DFT results

Formula, Space group, Case, Theory, Remark, Result
BaMg(SO4)2, "R-3, No. 148", -, DFT (r2SCAN), -, calculated least direct gap 7.07 eV
CdAl4As4Se, "R3m, No. 160", -, DFT (r2SCAN), signs depend on the cell's orientation, second-harmonic coefficient (d33) 37.7 pm/V; second-harmonic coefficient (d22) -22.7 pm/V; second-harmonic coefficient (d31) -17.5 pm/V
chalcopyrite zinc tin nitride, -, -, DFT (r2SCAN), -, "rms displacement at 298 K (Zn, c) 0.080 Å; rms displacement at 298 K (Zn, perpendicular to c) 0.077 Å; rms displacement at 298 K (Sn, c) 0.065 Å; rms displacement at 298 K (Sn, perpendicular to c) 0.066 Å; rms displacement at 298 K (N, c) 0.074 Å; rms displacement at 298 K (N, perpendicular to c) 0.073 Å"
K2SnO2, P212121, -, DFT (r2SCAN), -, powder d 1.78 pm/V; largest d with pump and harmonic polarised alike 2.43 pm/V; Miller ratio 0.112 pm/V
Al2GeO, "I-42d, No. 122", -, HSE06 + SOC, -, undoped carriers of each sign (300 K) 8e+19 per cm³; undoped carriers of each sign (600 K) 1e+20 per cm³; undoped carriers of each sign (900 K) 1.3e+20 per cm³
CrO(PO4), "Pnma, No. 62", -, r²SCAN+U, -, percent change of axes for 1 percent of volume (a) 0.51; percent change of axes for 1 percent of volume (b) 0.02; percent change of axes for 1 percent of volume (c) 0.46
C6H6N4O3Pb, "P-1, No. 2", n-type carriers, r²SCAN + SOC, "The electrons are so heavy that they may hop rather than move in bands, which the calculation assumes", Seebeck coefficient at 300 K (doping 1e+18 per cm³) -736 μV/K; Seebeck coefficient at 300 K (doping 1e+19 per cm³) -538 μV/K; Seebeck coefficient at 300 K (doping 1e+20 per cm³) -339 μV/K; Seebeck coefficient at 300 K (doping 1e+21 per cm³) -138 μV/K
Sr2MnTiO6, Fm-3m, -, r²SCAN+U and HSE06, -, electronic permittivity 5.79; ionic permittivity 51.1; refractive index 2.41; birefringence 0.000; reflectance below the gap 0.170; electronic polarisability 16.8 Å³ per formula unit